compound, symmetry, case, functional, result, lab value
MgCd2BeSSe3, Pm, -, hybrid DFT (HSE06), density 4.522 g/cm3; mean nearest-neighbor separation 2.415 Å; a 7.117 Å; lattice parameter b 4.045 Å; c 7.131 Å; β (conventional cell) 109.4 °, -
Al3 Bi2 O6 Sb1, "C2/m, No. 12", -, DFT (PBEsol), density 7.428 g/cm3; mean nearest-neighbor separation 2.083 Å; a 5.290 Å; lattice parameter b 9.160 Å; c 6.841 Å; β (conventional cell) 104.9 °, -
Ca2 Cu1 Mg3, "R-3m, No. 166", -, DFT (r2SCAN), "density 2.389 g/cm3; mean nearest-neighbor separation 3.123 Å; a 6.020 Å; c 14.39 Å; ⟨dNN⟩ (Cu site, 6-fold coordination) 2.962 Å", -
Co1 Ni1 Pt2, "P4/mmm, No. 123", -, DFT (r2SCAN), "density 15.84 g/cm3; mean nearest-neighbor separation 2.638 Å; a 3.830 Å; c 3.630 Å; ⟨dNN⟩ (Co site, 12-fold coordination) 2.662 Å", -
Ba2LuPO6, Fm-3m, +1.6% biaxial strain in the (001) plane, DFT (r2SCAN), density 7.439 g/cm3; mean nearest-neighbor separation 2.019 Å; shortest Ba nearest-neighbour distance 2.831 Å; first-shell Ba bond distance (max.) 2.869 Å; strain perpendicular to the (001) plane -1.159 %, -
S3 Si2, "R-3m, No. 166", -, r2SCAN+rVV10, "density 2.914 g/cm3; mean nearest-neighbor separation 2.354 Å; a 3.410 Å; c 25.86 Å; ⟨dNN⟩ (Si site, 6-fold coordination) 2.402 Å", -
S1 Se1 Si1, "Ima2, No. 46", -, r2SCAN+D3(BJ), density 2.924 g/cm3; mean nearest-neighbor separation 2.182 Å; a 5.659 Å; lattice parameter b 9.810 Å; c 5.693 Å; shortest Si nearest-neighbor distance 2.137 Å, "S1 Se1 Si1 (phase not stated): density 2.67 g/cm³ (orthorhombic, shock-synthesised, X-ray density)"
Al2 Mo1 Ti2, "Amm2, No. 38", -, DFT (r2SCAN), "density 5.130 g/cm3; mean nearest-neighbor separation 2.644 Å; a 2.703 Å; lattice parameter b 4.384 Å; c 13.42 Å; ⟨dNN⟩ (Mo site, 11-fold coordination) 2.768 Å", -
H6 Hf2 Te3 Zr1, "Cm, No. 8", -, DFT (PBEsol), density 8.612 g/cm3; mean nearest-neighbor separation 2.224 Å; a 6.146 Å; lattice parameter b 10.64 Å; c 5.342 Å; β (conventional cell) 112.5 °, -
Heusler MnCo2Si, "Fm-3m, No. 225", +4.5% equibiaxial strain in (110), DFT (r2SCAN), density 7.229 g/cm3; mean nearest-neighbor separation 2.400 Å; shortest Co nearest-neighbour distance 2.392 Å; first-shell Co bond distance (max.) 2.543 Å; strain perpendicular to the (110) plane -2.923 %, -
In1 Nd1 O1 Se2, "P4/nmm, No. 129", -, DFT (PBEsol), "density 6.815 g/cm3; mean nearest-neighbor separation 2.493 Å; a 3.988 Å; c 13.27 Å; ⟨dNN⟩ (Nd site, 4-fold coordination) 2.309 Å", -
Br1 Ga2 I1 Te2, "Cm, No. 8", -, HSE06+D3, density 4.652 g/cm3; mean nearest-neighbor separation 2.492 Å; a 15.60 Å; lattice parameter b 4.132 Å; c 7.321 Å; β (conventional cell) 114.5 °, -
Ir1 Ti1, "Cmcm, No. 63", -, DFT (r2SCAN), density 13.42 g/cm3; mean nearest-neighbor separation 2.645 Å; a 6.897 Å; lattice parameter b 8.192 Å; c 4.207 Å; shortest Ir nearest-neighbor distance 2.635 Å, -
As1 La2 P1 Zn2, "C2/m, No. 12", -, DFT (r2SCAN), density 6.556 g/cm3; mean nearest-neighbor separation 2.644 Å; a 18.99 Å; lattice parameter b 4.136 Å; c 7.164 Å; β (conventional cell) 112.1 °, -
Au3 La2 Sb1, "Pmm2, No. 25", -, DFT (r2SCAN), "density 10.63 g/cm3; mean nearest-neighbor separation 2.917 Å; a 4.004 Å; lattice parameter b 4.606 Å; c 8.386 Å; ⟨dNN⟩ (Sb site, 3-fold coordination) 2.744 Å", -
antifluorite lithia, -, -4.5% equibiaxial strain in (110), DFT (PBEsol), density 2.208 g/cm3; mean nearest-neighbor separation 1.902 Å; shortest O nearest-neighbour distance 1.902 Å; first-shell O bond distance (max.) 1.980 Å; strain perpendicular to the (110) plane 2.212 %, "unstrained Li2O (fluorite, Fm-3m): density 2.01 g/cm³ (X-ray)"
Cs1 Ge1 S2 Se1, "P1, No. 1", -, DFT (r2SCAN), density 3.503 g/cm3; mean nearest-neighbor separation 2.467 Å; a 7.037 Å; lattice parameter b 7.183 Å; c 7.446 Å; mean Se NN distance 2.325 Å, -
Ga2 Rh3 Y1, "P6/mmm, No. 191", -, DFT (r2SCAN), "density 8.827 g/cm3; mean nearest-neighbor separation 2.599 Å; a 5.559 Å; c 3.775 Å; ⟨dNN⟩ (Y site, 20-fold coordination) 3.356 Å", -
silver aluminium sulfide, "Pna2_1, No. 33", -, hybrid DFT (HSE06), density 3.843 g/cm3; mean nearest-neighbor separation 2.329 Å; a 6.628 Å; lattice parameter b 8.033 Å; c 6.459 Å; average nearest-neighbor distance around S (CN = 2) 2.261 Å, "AgAlS2 (chalcopyrite, I-42d): density 3.94 g/cm³"
Al2 Ga1 Sb3, "I-4m2, No. 119", -, DFT (r2SCAN), "density 4.612 g/cm3; mean nearest-neighbor separation 2.669 Å; a 4.366 Å; c 18.47 Å; ⟨dNN⟩ (Sb site, 4-fold coordination) 2.671 Å", -
Cd2 Mg1 Se2 Te1, "Imm2, No. 44", -, hybrid DFT (HSE06), "density 4.893 g/cm3; mean nearest-neighbor separation 2.639 Å; a 4.414 Å; lattice parameter b 13.20 Å; c 6.231 Å; ⟨dNN⟩ (Cd site, 4-fold coordination) 2.712 Å", -
InB4AsSb4, R3m, -, DFT (r2SCAN), "density 5.813 g/cm3; mean nearest-neighbor separation 2.277 Å; a 3.564 Å; c 56.08 Å; ⟨dNN⟩ (B site, 4-fold coordination) 2.211 Å", -
Au3 Hf2 Zn1, "P4mm, No. 99", -, DFT (r2SCAN), "density 15.53 g/cm3; mean nearest-neighbor separation 2.836 Å; a 3.474 Å; c 8.977 Å; ⟨dNN⟩ (Zn site, 10-fold coordination) 2.875 Å", -
Cd1 S5 Sn4, "I4, No. 79", -, DFT (PBEsol), "density 5.388 g/cm3; mean nearest-neighbor separation 2.742 Å; a 8.979 Å; c 5.715 Å; ⟨dNN⟩ (S site, 6-fold coordination) 2.847 Å", -
Al2 C2 Hf1 Ti3, "P3m1, No. 156", -, DFT (r2SCAN), "density 5.703 g/cm3; mean nearest-neighbor separation 2.325 Å; a 3.113 Å; c 13.88 Å; ⟨dNN⟩ (Hf site, 3-fold coordination) 2.228 Å", -
RhAs2, P21/c, -, DFT (r2SCAN), density 8.009 g/cm3; mean nearest-neighbor separation 2.437 Å; a 6.092 Å; lattice parameter b 6.105 Å; c 6.178 Å; β (conventional cell) 114.2 °, "density 8.15 g/cm³ (arsenopyrite, 298 K)"
Pb1 Y1 Zr1, "P4/nmm, No. 129", -, DFT (r2SCAN), "density 7.970 g/cm3; mean nearest-neighbor separation 3.144 Å; a 4.403 Å; c 8.326 Å; ⟨dNN⟩ (Pb site, 9-fold coordination) 3.170 Å", -
Cu1 Sb1, "P6_3/mmc, No. 194", -, DFT (r2SCAN), "density 7.984 g/cm3; mean nearest-neighbor separation 2.637 Å; a 4.181 Å; c 5.092 Å; ⟨dNN⟩ (Sb site, 6-fold coordination) 2.729 Å", "a = 3.874, c = 5.193 Å (NiAs type, 298 K)"
In1 Ir2 Ta1, "I4/mmm, No. 139", -, DFT (r2SCAN), "density 17.43 g/cm3; mean nearest-neighbor separation 2.802 Å; a 4.146 Å; c 7.541 Å; ⟨dNN⟩ (Ta site, 12-fold coordination) 2.845 Å", -
Pb6SSe3Te2, C2/m, -, DFT (r2SCAN), density 7.946 g/cm3; mean nearest-neighbor separation 3.076 Å; a 19.32 Å; lattice parameter b 4.432 Å; c 8.866 Å; β (conventional cell) 103.4 °, -
AgCuSn, Cc, -, DFT (PBEsol), density 9.327 g/cm3; mean nearest-neighbor separation 2.776 Å; a 8.465 Å; lattice parameter b 4.876 Å; c 5.943 Å; β (conventional cell) 122.6 °, -
Al3 As1 In1 P3, "R3m, No. 160", -, DFT (r2SCAN), "density 3.376 g/cm3; mean nearest-neighbor separation 2.404 Å; a 3.982 Å; c 39.08 Å; ⟨dNN⟩ (P site, 4-fold coordination) 2.439 Å", -